When V2Ru5GaB2 in P4/mbm is calculated with r²SCAN, the states at the Fermi level is 0.46 per eV per atom.
We ran r²SCAN on Hf2CuZn in Amm2 and found that its states at the Fermi level is 0.88 per eV per atom.
When K2IrBr6 in Fm-3m is calculated with r²SCAN+rVV10, the states at the Fermi level is 0.52 per eV per atom.
We ran r²SCAN on La2Rh2Al in Immm and found that its states at the Fermi level is 0.67 per eV per atom.
We ran r²SCAN on Mg3Au3Zn2 in Immm and found that its states at the Fermi level is 0.28 per eV per atom.
We ran r²SCAN on NbFePt6 in P4/mmm and found that its states at the Fermi level is 0.49 per eV per atom.
When YHf3Ir2 in Pmc21 is calculated with r²SCAN, the states at the Fermi level is 0.80 per eV per atom.
We ran r²SCAN on NiPtCu in I4mm and found that its states at the Fermi level is 0.93 per eV per atom.